DFT results

- ordered Cs₀.₇₅Li₀.₂₅Ge (space group Pnma, No. 62): r²SCAN theoretical band gap 1.44 eV
- HfTiSbSe6 (space group P2/m): r²SCAN+rVV10 theoretical band gap 0.00 eV